DFT results

Calculations on the iron cobalt silicide FeCoSi (P3̄m1, #164) with r²SCAN yield a magnetization M of 1.0 μ_B/atom.

With r2SCAN+rVV10, we obtain for the niobium molybdenum selenide NbMoSe₄ (P6̄m2, #187) a magnetization M of 0.0 μ_B/atom.

Calculations on the barium strontium tin oxide BaSr₂Sn₃O₉ (C2, #5) with r²SCAN yield a magnetization M of 0.0 μ_B/atom.

Calculations on LiSb₃O₈ (P2₁/c, #14) with r²SCAN yield a magnetization M of 0.0 μ_B/atom.

With GGA-PBEsol, we obtain for the magnesium nickel phosphide MgNi₃P₂ (C2/m, #12) a magnetization M of 0.0 μ_B/atom.

Calculations on MnGa2S4 (I-4) with r2SCANh yield a magnetization M of 0.0 μ_B/atom.

With r²SCAN, we obtain for samarium selenite (P1̄, #2) (remark: 4f moments left out) a magnetization M of 0.0 μ_B/atom.

Calculations on CdZn₇Te₈O₃₂ (C2, #5) with r2SCANh yield a magnetization M of 0.0 μ_B/atom.

With r²SCAN, we obtain for ErBi3O6 (R-3) (remark: 4f moments left out) a magnetization M of 0.0 μ_B/atom.

With r²SCAN, we obtain for the calcium indium oxide Ca₂In₂O₅ (Pnma, #62) a magnetization M of 0.0 μ_B/atom.

With r2SCAN+U, we obtain for the strontium vanadium oxide Sr₃V₅O₁₂ (Ia3̄d, #230) a magnetization M of 0.3 μ_B/atom.

With r2SCAN+rVV10, we obtain for actinium nitride (P6₃mc, #186) a magnetization M of 0.0 μ_B/atom.

Calculations on the nickel silicide Ni₅Si₂ (P4/mmm, #123) with r²SCAN yield a magnetization M of 0.0 μ_B/atom.

Calculations on nickel orthotitanate (P4₁22, #91) with r²SCAN yield a magnetization M of 0.0 μ_B/atom.

Calculations on the yttrium iridium phosphide YIr₂P (I4₁/amd, #141) with r²SCAN yield a magnetization M of 0.0 μ_B/atom.

Calculations on La₂Fe₂P₂N (C2/m, #12) with r²SCAN yield a magnetization M of 0.0 μ_B/atom.